the reaction Al(acac)I2* → AlI2* + acac* on Al-terminated θ-CuAl2(001), acac: acetylacetonate | optB88-vdW//rev-vdW-DF2 (remark: this method puts whole depositions too far uphill; an adsorbate has partly split; the surface itself rearranges) | ΔE$_r$ (each adsorbed species calculated separately) 0.06 eV
Re(0001) with 8.6 F/nm² on the terrace, etch step *ReF3 + *F → ReF4(g) (the Re is an adatom, and takes F from the terrace), 1.05 nm² surface cell | r²SCAN+rVV10 (remark: not checked against measurements; the open-shell product is less sure) | ΔE$_{rxn}$ including desorption of the products 3.77 eV | energy to desorb the gaseous product 3.94 eV